At the PBEsol+D3(BJ) level, the (100) surface of SrLaAgSe3 in P21/m (15.3 Å film) shows a VBM depth below vacuum of 5.25 eV.
According to DFT (PBEsol), ZnHgIn8Sb8Se2 in Cm has a mixing energy relative to HgIn4Sb4Se and ZnIn4Sb4Se in the R3m structure of -3.206 meV/atom.
According to r2SCAN meta-GGA, Cu6Zn in R-3 has an electronic density of states near the Fermi level (within about 0.2 eV) of 0.264 states/eV per atom.
At the r2SCAN+SOC level, a substitutional cadmium impurity at the cobalt site in L12 VCo3 (1 in 24) shows an electronic density of states near the Fermi level (within about 0.4 eV) of 0.820 states/eV per atom.
At the DFT (PBEsol) level, neutral germanium on the titanium site (4-fold site) in Ti3Ge2 in P4/mbm (30-atom cell) shows an electronic density of states near the Fermi level (within about 0.4 eV) of 0.718 states/eV per atom.
At the DFT (PBEsol) level, Sc3Pd2Al4 in P-6 shows an electronic density of states near the Fermi level (within about 0.4 eV) of 0.444 states/eV per atom.
At the PBEsol+DMFT level, Cr substituting for Mo (site 1 of 2) in TaW3Mo2N6 in P3m1 (25% Cr) shows a largest paramagnetic-state d-shell local moment at long times of 1.890 μ_B and a maximum instantaneous local moment of a d shell of 2.468 μ_B.
According to mBEEF, a neutral Tl vacancy in TlBi2Cl7 in P-1 (40-atom cell) has a total spin moment per cell of 1.005 μ_B and a maximum atom-resolved spin moment of 0.342 μ_B.
At the BEEF-vdW level, a sheet of NbSn3S8 in C2/m (1 layer) (remark: doubtful) shows a WF of 5.94 eV.
According to mBEEF, the (110) surface of MgMnAu2 in P4/mmm (9.1 Å film) has an electronic density of states near the Fermi level (within about 0.2 eV) of 0.413 states/eV per atom, a spin polarization near EF of -11.56 % and a maximum atom-resolved spin moment of 4.328 μ_B.
According to HSE06 hybrid DFT, the (11-20) surface of Pb3CdS2Se2 in R-3m (8.3 Å film) has a computed E_gap of 2.11 eV.
According to DFT (PBEsol), a neutral Se vacancy (site 2 of 2) in Cu5AsSe6 in C2/m (36-atom cell) has an electronic density of states near the Fermi level (within about 0.4 eV) of 0.455 states/eV per atom.